Simulation summary

monoclinic Cr1 Ge1 O4 [C2/m]
functional: r2SCAN+U, quasi-harmonic to first order
mean linear thermal expansion at 300 K by r2SCAN+U: 5.5 10⁻⁶/K
mean linear thermal expansion from 300 to 1000 K by r2SCAN+U: 7.2 10⁻⁶/K
mean Grüneisen parameter at 300 K by r2SCAN+U: 1.208
thermal pressure coefficient at 300 K by r2SCAN+U: 3.70 MPa/K

MgMnO3 [R-3]
functional: r2SCAN+U, quasi-harmonic to first order
mean linear thermal expansion at 300 K by r2SCAN+U: 7.2 10⁻⁶/K
mean linear thermal expansion from 300 to 1000 K by r2SCAN+U: 9.2 10⁻⁶/K
mean Grüneisen parameter at 300 K by r2SCAN+U: 1.24
thermal pressure coefficient at 300 K by r2SCAN+U: 3.74 MPa/K

trigonal Mg2 Ni2 O9 Ta2 [P-3c1]
functional: r2SCAN+U, quasi-harmonic to first order
mean linear thermal expansion at 300 K by r2SCAN+U: 8.1 10⁻⁶/K
mean linear thermal expansion from 300 to 1000 K by r2SCAN+U: 9.58 10⁻⁶/K
mean Grüneisen parameter at 300 K by r2SCAN+U: 1.44
thermal pressure coefficient at 300 K by r2SCAN+U: 4.20 MPa/K

BaNi2Sc8O15 [Cmc21]
functional: r2SCAN+U, quasi-harmonic to first order
mean linear thermal expansion at 300 K by r2SCAN+U: 7.8 10⁻⁶/K
mean linear thermal expansion from 300 to 1000 K by r2SCAN+U: 9.21 10⁻⁶/K
mean Grüneisen parameter at 300 K by r2SCAN+U: 1.32
thermal pressure coefficient at 300 K by r2SCAN+U: 3.52 MPa/K

NiHfF6 [R-3]
functional: r2SCAN+U, quasi-harmonic to first order
mean linear thermal expansion at 300 K by r2SCAN+U: 37.0 10⁻⁶/K
mean Grüneisen parameter at 300 K by r2SCAN+U: 0.44
thermal pressure coefficient at 300 K by r2SCAN+U: 1.06 MPa/K
thermal expansion along a at 300 K by r2SCAN+U: 61.1 10⁻⁶/K
thermal expansion along b at 300 K by r2SCAN+U: 61.1 10⁻⁶/K
thermal expansion along c at 300 K by r2SCAN+U: -11.1 10⁻⁶/K

monoclinic Ca2 Mn1 O6 Ti1 [P2$_{1}$/c]
functional: r2SCAN+U, quasi-harmonic to first order
mean linear thermal expansion at 300 K by r2SCAN+U: 8.9 10⁻⁶/K
mean linear thermal expansion from 300 to 1000 K by r2SCAN+U: 10.6 10⁻⁶/K
mean Grüneisen parameter at 300 K by r2SCAN+U: 1.71
thermal pressure coefficient at 300 K by r2SCAN+U: 5.06 MPa/K

triclinic Ni9 O10 Zn1 [P-1]
functional: r2SCAN+U, quasi-harmonic to first order
mean linear thermal expansion at 300 K by r2SCAN+U: 9.8 10⁻⁶/K
mean linear thermal expansion from 300 to 1000 K by r2SCAN+U: 11.4 10⁻⁶/K
mean Grüneisen parameter at 300 K by r2SCAN+U: 1.65
thermal pressure coefficient at 300 K by r2SCAN+U: 6.01 MPa/K

Cu3MgV4O14 [P1]
functional: r2SCAN+U+rVV10, quasi-harmonic to first order
mean linear thermal expansion at 300 K by r2SCAN+U: -2.8 10⁻⁶/K
mean linear thermal expansion from 300 to 1000 K by r2SCAN+U: -1.7 10⁻⁶/K
mean Grüneisen parameter at 300 K by r2SCAN+U: -0.21
thermal pressure coefficient at 300 K by r2SCAN+U: -0.48 MPa/K

CaNiSi$_{2}$O$_{6}$ clinopyroxene
functional: r2SCAN+U, quasi-harmonic to first order
mean linear thermal expansion at 300 K by r2SCAN+U: 7.9 10⁻⁶/K
mean linear thermal expansion from 300 to 1000 K by r2SCAN+U: 9.36 10⁻⁶/K
mean Grüneisen parameter at 300 K by r2SCAN+U: 1.08
thermal pressure coefficient at 300 K by r2SCAN+U: 2.75 MPa/K

monoclinic O9 Ti3 V2 [C2/c]
functional: r2SCAN+U, quasi-harmonic to first order
mean linear thermal expansion at 300 K by r2SCAN+U: 6.6 10⁻⁶/K
mean linear thermal expansion from 300 to 1000 K by r2SCAN+U: 8.1 10⁻⁶/K
mean Grüneisen parameter at 300 K by r2SCAN+U: 1.43
thermal pressure coefficient at 300 K by r2SCAN+U: 4.24 MPa/K

Pr2NiMnO6 [P21/c]
functional: r2SCAN+U, quasi-harmonic to first order
mean linear thermal expansion at 300 K by r2SCAN+U: 7.1 10⁻⁶/K
mean linear thermal expansion from 300 to 1000 K by r2SCAN+U: 8.52 10⁻⁶/K
mean Grüneisen parameter at 300 K by r2SCAN+U: 1.24
thermal pressure coefficient at 300 K by r2SCAN+U: 3.48 MPa/K

alpha-copper(II) iodate
functional: r2SCAN+U, quasi-harmonic to first order
mean linear thermal expansion at 300 K by r2SCAN+U: 23.6 10⁻⁶/K
mean Grüneisen parameter at 300 K by r2SCAN+U: 0.95
thermal pressure coefficient at 300 K by r2SCAN+U: 2.07 MPa/K